Task: estimate the DFT (PBE) result for the (11-20) surface of Ge2Sn (P-3m1) (6.4 Å film, hydrogen-capped).
Answer: distance between the slab's top and bottom atomic planes, not counting H 4.319 Å and shortest distance between non-H atoms 2.474 Å

Q: What does DFT (PBE) give for WCo3 (Pmmm)?
A: The calculated bandgap is 0.00 eV.

Q: What does DFT (LDA) give for the (001) surface of InGaAlN3 (P21) (9.8 Å film)?
A: The EA is 4.69 eV.

Q: What does DFT (LDA) give for gamma′-Cu3Al (remark: doubtful: it includes the strain energy of another functional's geometry)?
A: The ΔHf is -0.17 eV per atom.
Experiment gives Cu3Al (phase not stated) a formation enthalpy of -16.8 kcal/mol (298 K).

Task: estimate the PBE+D3(BJ) result for the (110) surface of CsKSnCl6 (F-43m) (7.4 Å film).
Answer: EA 4.53 eV

Task: estimate the GLLB-SC result for a 2D sheet of WSeTe (P-3m1) (3-layer-thick film).
Answer: electron effective mass m* 0.36 m0

Task: estimate the DFT (PBEsol) result for InGa2Al3N6 (P1) (remark: doubtful: it relaxed to a cell whose proportions differ from the given one's by over 8%).
Answer: volume 11.5 Å3/atom

Q: What does DFT (PBE) give for the (10-10) surface of ZrN (P63/mmc) (11.0 Å film)?
A: The density of states within about 0.2 eV of the Fermi energy is 0.394 states/eV per atom.

Q: What does DFT (PBEsol) give for L12 Ni3Fe?
A: The net spin moment is 1.19 μB per atom.
When Ni3Fe (Pm-3m) is measured, the saturation moment per atom is 1.22 μB (single crystal, 300 K, atomically ordered, volume magnetization).

Task: estimate the optB88-vdW result for Ag4Cu4Zn3Cd (Pmm2) (remark: doubtful: it includes the strain energy of another functional's geometry).
Answer: ΔHf 0.14 eV per atom

Task: estimate the DFT (PBE) result for a neutral copper interstitial defect in In3GaP4 (P-4m2) (biaxially strained by +1.6% in the (001) plane (ordered-cell indices), supercell of 32 atoms, chemical potentials of the pure elements).
Answer: formation energy E_f 1.41 eV

Task: estimate the HSE06@PBE result for the (1 1 0) surface of aluminium tantalate (AlTaO4) (I4_1md) (9.2 Å thick film).
Answer: calculated bandgap 4.97 eV